Computed values

Within HSE, Pt on Ge's site in diamond-cubic Ge in Fd-3m (at the measured lattice, charge -1, spin 1/2, about Cs symmetry, nucleus: Ge with 4 Ge at 2.45 to 2.49 Å, 3.85 Å from the atom with the most spin, mean of 2 alike) (remark: sensitive to the k-mesh; rough, as it's sensitive to the k-mesh; the isotropic part lacks core polarization) is found to have a ⁷³Ge principal hyperfine coupling constant of smallest magnitude of -10.7 MHz, a ⁷³Ge hyperfine principal value A$_{2}$ (ordered by magnitude) of -10.9 MHz and a principal component of A(⁷³Ge) with the largest absolute value of -13.9 MHz.